Simulation summary

formula; case; method; remark; result
clean silver (111) surface; ordered monolayer of the alcohol C12H26O (R-OH → RO* + ½ H2, R = dodecyl), packing density 4.63 molecules/nm², 1 per supercell; rev-vdW-DF2; -; "number of gauche defects in the tails 0 per cell; average number of bonds formed with the substrate 3 per molecule; mean bond length between adsorbate O and surface Ag 2.31 Å"
Pt atom adsorbed on the surface of a freestanding 1T-HfSe₂ monolayer; -; HSE06; such values missed their lab check; "(0/-) CTL above the VBM 1.37 eV; (0/-) CTL below the CBM -0.01 eV; vacuum-aligned ε(0/-1) -4.77 eV"